Calculated properties

crystal; symmetry; system; theory; remark; result
free-standing (100) slab of polar orthorhombic (Pca21) ZrO2 with 6 cation layers; -; polar axis [001], H2O-covered surfaces (4 H2O/26 Å² each); r2SCAN on r2SCAN+rVV10 geometries; the same calculation in r2SCAN+rVV10 missed its lab check; "surface formation energy (mean of both faces, relative to the crystal and free H2O at 0 K) -0.95 J m⁻²; binding energy per adsorbed H2O relative to the pristine film (negative for favorable binding) -0.986 eV"
free-standing (110) slab of polar orthorhombic (Pca21) Hf0.5Zr0.5O2 with 5 cation layers; -; [001] polar axis, Hf and Zr on alternating atomic planes, pristine surfaces; PBEsol on r2SCAN+rVV10 geometries; not checked against measurements; "surface formation energy (mean of both faces) 1.72 J m⁻²; relative energy with the bulk monoclinic (P21/c) phase set to zero 843.8 meV per cation; E_rel of the parent crystal (reference: bulk monoclinic P21/c) 55.8 meV per cation; absolute difference in E_vac between the top and bottom surfaces 0.26 eV"
vacuum-separated HfO2 (001) slab containing 6 cation layers and constructed from the monoclinic structure (space group P21/c); -; surface loading of 1 HCl for every 26 Å² of each face; r2SCAN+rVV10; not checked against measurements; "surface formation energy (mean of both faces, relative to the crystal and free HCl at 0 K) 0.66 J m⁻²; energy with respect to the bulk monoclinic (P21/c) phase and isolated HCl at 0 K 179.6 meV per cation; binding energy per adsorbed HCl relative to the pristine film (negative for favorable binding) -2.268 eV"
CoSi2 (553) surface; -; fluorite-type, no reconstruction, stepped surface with (111) terraces ending in a full Si-Co-Si layer, edge termination ranked third in stability by PBEsol at the midpoint of the chemical potential range, minimum coordination number 4 (on Co), Si-deficient by 1 atom per period with respect to the crystal and its terraces; r2SCAN+rVV10 on rescaled PBEsol geometries; "not checked against measurements; run without spin, though a magnetic state lies lower"; surface formation energy (chemical potentials midway between the pure elements' limits) 2.37 J m⁻²
free-standing fluorite (Fm-3m) CeO2(111) slab with 5 cation layers; -; surface loading of 7 H2O for every 51 Å² of each face; r2SCAN on r2SCAN+rVV10 geometries; the same calculation in r2SCAN+rVV10 missed its lab check; "surface formation energy (mean of both faces, relative to the crystal and free H2O at 0 K) -0.70 J m⁻²; binding energy per adsorbed H2O relative to the pristine film (negative for favorable binding) -0.701 eV"
free-standing rutile (P42/mnm) SnO2(100) slab with 6 cation layers; -; 2×1 surface unit cell, area 30 Å², HF adsorbed on both sides, 2 on each; LDA on r2SCAN+rVV10 geometries; not checked against measurements; "surface formation energy (mean of both faces, relative to the crystal and free HF at 0 K) -0.72 J m⁻²; energy with respect to bulk rutile (P42/mnm) and gas-phase HF at 0 K -226.4 meV per cation; binding energy per adsorbed HF relative to the pristine film (negative for favorable binding) -2.137 eV"
anatase TiO2 (001) (bulk I41/amd, free-standing slab, 6 cation layers); -; 2×2 surface unit cell, area 57 Å², H2O adsorbed on both sides, 3 on each; PBEsol on r2SCAN+rVV10 geometries; the same calculation in r2SCAN+rVV10 missed its lab check; "surface formation energy (mean of both faces, relative to the crystal and free H2O at 0 K) 0.11 J m⁻²; binding energy per adsorbed H2O relative to the pristine film (negative for favorable binding) -1.169 eV"
AlRu (201) surface; #221; unreconstructed, vicinal to Al-ended (100), lowest-energy edge termination in PBEsol at midway chemical potentials, whose least coordinated atom is Al with 6 neighbours, with 0.5 more Al atoms per period than the crystal and its terraces would have; RPBE on rescaled PBEsol geometries; not checked against measurements; surface formation energy (chemical potentials midway between the pure elements' limits) 1.72 J m⁻²
a free-standing (100) film of 5 cation layers cut from rock salt (Fm-3m) MgO; -; bare; LDA on r2SCAN+rVV10 geometries; not checked against measurements; "surface formation energy (mean of both faces) 1.20 J m⁻²; energy relative to the bulk rock salt (Fm-3m) phase 262.0 meV per cation; absolute difference in E_vac between the top and bottom surfaces 0.00 eV"
free-standing (01-11) film of 4 cation layers cut from hexagonal (P-3m1) La2O3; -; 3.9 x 3.9 x 6.1 Å reference cell for hkl, uncovered surfaces; LDA on r2SCAN+rVV10 geometries; not checked against measurements; "surface formation energy (mean of both faces) 0.85 J m⁻²; energy relative to the bulk hexagonal (P-3m1) phase 364.8 meV per cation; absolute difference in E_vac between the top and bottom surfaces 0.00 eV"
Ni2Si; Pnma; (011) surface, outer planes as cut: Si2/Ni2/Ni2/Ni2 at depths of 0.0/0.2/1.0/1.4 Å, axes: 5.0 × 3.7 × 7.0 Å; RPBE//rev-vdW-DF2; not checked against measurements; surface formation energy 1.87 J m⁻²
free-standing (100) film of 4 cation layers cut from body-centred tetragonal (P42/mnm) AlN; -; 5.3 x 5.3 x 3.1 Å reference cell for hkl, uncovered surfaces; PBEsol on r2SCAN+rVV10 geometries; not checked against measurements; "surface formation energy (mean of both faces) 1.69 J m⁻²; total energy with respect to the bulk wurtzite structure (space group P63mc) 507.1 meV per cation; energy of the crystal that it was cut from relative to the bulk wurtzite (P63mc) phase 76.8 meV per cation; absolute difference in E_vac between the top and bottom surfaces 0.00 eV"
VSi2; P6222; (11-21) surface, outer planes as cut: VSi2/VSi2/VSi/Si at depths of 0.0/0.4/0.7/0.8 Å; optB88-vdW//rev-vdW-DF2; not checked against measurements; surface formation energy 1.96 J m⁻²